Crystal; Space group; Functional; Result
TlAg2OsCl8; P-1; r2SCAN+rVV10; "occupied Os 5d band centre relative to the VBM -4.22 eV; Cl 3p orbital occupancy per atom 5.4; occupied Cl 3p band centre relative to the VBM -3.16 eV"
TmHBrCl; P63mc; r2SCAN+rVV10; occupied Cl 3p band centre relative to the VBM -2.80 eV
RbTlSe; P3m1; r2SCAN+rVV10; occupied Se 4p band centre relative to the VBM -1.35 eV
KPaBr5; C2/c; r2SCAN+rVV10; occupied Br 4p band centre relative to the VBM -3.31 eV